Crystal	Symmetry	System	Functional	Result
Pt$_{2}$Cu$_{3}$	#166	ε$_{biax}$ = +2.4% in the (0001) plane	r2SCAN	relative change in the (0001) interplanar spacing -2.148 %
AgTaNbMo$_{3}$	#35	-	PBEsol	atomic volume 16.2 Å3/atom